Computed values

Calculations on intermetallic TiVPt6 (P4/mmm, No. 123) with r2SCAN yield a site moments (Ti) of 0.07 μB and a site moments (V) of 1.76 μB.
Calculations on intermetallic Sr3Pd8Zn (R3m, No. 160) with r2SCAN yield a volume of 19.4 Å³ per atom.
With r2SCAN, we obtain for intermetallic RuZn2 (I4_1/amd, No. 141) an interband ε2 (3 eV) of 15 and an interband ε2 (5 eV) of 10.
With r2SCAN+rVV10, we obtain for La3BiTe2 (lanthanum bismuth telluride) (Immm, No. 71) a plasma frequency of 4.14 eV, a rms Fermi velocity of 6.47 ×10⁵ m/s, a resistivity times mean free path of 19.0 ×10⁻¹⁶ Ω m², a lowest plasma frequency of 3.96 eV, a highest plasma frequency of 4.29 eV and a resistivity times mean free path along best axis of 18.2 ×10⁻¹⁶ Ω m².
With r2SCAN+rVV10, we obtain for Ta2VTe2Se4 (P3m1) a spin polarisation of current of -3 %.
Calculations on intermetallic HfCu2Zn10 (Fmmm, No. 69) with r2SCAN yield a wavelength (dip in reflectance) of 490 nm and a reflectance (dip in reflectance) of 53 %.
With r2SCAN, we obtain for intermetallic LaPd2Zn9 (I4_1/amd, No. 141) a width of hyperbolic range of 0.00 eV and a mean interband ε2 from 800 to 2500 nm of 55.
With r2SCAN, we obtain for Ti2BiAs (P63/mmc) a states at the Fermi level per eV per atom of its element (Ti 3d) of 0.72, a states at the Fermi level per eV per atom of its element (Bi 6s) of 0.006, a states at the Fermi level per eV per atom of its element (Bi 6p) of 0.051, a states at the Fermi level per eV per atom of its element (As 4s) of 0.001 and a states at the Fermi level per eV per atom of its element (As 4p) of 0.022.
With r2SCAN, we obtain for MgWRu2 (P4/mmm) (remark: metallic, and in good metals electrons carry most of the heat) an electronic thermal conductivity by Wiedemann Franz at 300 K of 48 W/(m K), a bulk over shear modulus of 1.76, a longitudinal sound speed of 5.40 km/s, a transverse sound speed of 3.07 km/s, a mean sound speed of 3.42 km/s, a Debye temperature of 414 K and a minimum lattice thermal conductivity of 1.1 W/(m K).
Calculations on Ba3NiSb2O9 (P-3m1, No. 164) with r2SCAN+U shifted to the HSE06 gap yield a refractive index at long wavelengths of 2.05, an electronic permittivity of 4.21, a refractive index at 589 nm of 2.13, a birefringence at long wavelengths of 0.020, a birefringence at 589 nm of 0.027 and an onset of direct absorption at 1 per μm of 2.64 eV.
With r2SCAN+rVV10, we obtain for Tl5SbSe6 (C2/m) a unscreened plasma energy of free electrons of 1.62 eV, a least unscreened plasma energy over polarisations of 1.33 eV, a lowest plasmon of 14.31 eV, a sunlight absorbed by an opaque piece of 52 %, a daylight through a 10 nm film of 23 % and a width of hyperbolic range of 0.00 eV.
With r2SCAN, we obtain for FeCo6 (C2/m) a magnetisation of 2.15 T and a spin polarisation at Fermi level of -69 %.
Calculations on Ca3Pt7B2 (calcium platinum boride) (R-3m, No. 166) with r2SCAN yield a unscreened plasma energy of free electrons of 3.17 eV, a least unscreened plasma energy over polarisations of 2.70 eV, a plasmonic quality −ε1/ε2 at 633 nm of 0.46, a sunlight absorbed by an opaque piece of 39 %, a daylight through a 10 nm film of 28 % and a width of hyperbolic range of 0.00 eV.
Calculations on intermetallic Y3Ni6Ga2 (Im-3m, No. 229) with r2SCAN yield an interband ε2 (0.5 eV) of 99, an interband ε2 (0.75 eV) of 62, an interband ε2 (1 eV) of 32, an interband ε2 (1.25 eV) of 24, an interband ε2 (1.5 eV) of 30 and an interband ε2 (2 eV) of 23.
Calculations on PrAuPb (P63/mmc) with r2SCAN yield a mean Bader charge (Pr) of 1.58 e, a mean Bader charge (Au) of -1.04 e and a mean Bader charge (Pb) of -0.53 e.
With r2SCAN+rVV10 shifted to the HSE06 gap, we obtain for YInSe3 (R3m) a calculated onset above band gap of 0.24 eV, an onset of direct absorption at 10 per μm of 3.07 eV, a direct absorption at 589 nm of 3.0 per μm and an efficiency of an ideal solar cell 0.5 μm thick by direct absorption of 25.2 %.
With r2SCAN, we obtain for BaSr2TiO5 (Immm) a calculated least direct gap of 3.18 eV.
Calculations on Tl2U3TiO12 (thallium uranium titanium oxide) (R-3m, No. 166) with r2SCAN yield a distance to the next valence band of 0.12 eV.
Calculations on CuPuF5 (copper plutonium fluoride) (C2/c, No. 15) with r2SCAN yield a formation energy of -3.11 eV per atom.
With r2SCAN, we obtain for La3CoGaS7 (P63) a bulk modulus of 58 GPa.
Calculations on MgZr4O9 (C2/m) with r2SCAN yield an electron density of states mass of 2.8 m_e, an effective density of conduction states at 300 K of 1.2e+20 per cm³, a distance to the next conduction band of 0.36 eV, a hole mass of 10 m_e, a hole density of states mass of 5.5 m_e and an effective density of valence states at 300 K of 3.3e+20 per cm³.
Calculations on CsV2AsO8 (P-3, No. 147) with r2SCAN yield a hole mass (in the ab plane) of 14 m_e and a hole mass (along c) of 10 m_e.
Calculations on Cs2Ag2MnBr6 (cesium silver manganese bromide) (R-3m, No. 166) with r2SCAN+U+rVV10 yield a nearest neighbours (Ag–Br) of 2.57 Å, a nearest neighbours (Mn–Br) of 2.68 Å and a nearest neighbours (Cs–Ag) of 3.63 Å.
Calculations on Y5Ga2Te (yttrium gallium telluride) (I4/mcm, No. 140) with r2SCAN yield a mean Bader basin volume (Y) of 20.5 Å³, a mean Bader basin volume (Ga) of 33.0 Å³ and a mean Bader basin volume (Te) of 41.9 Å³.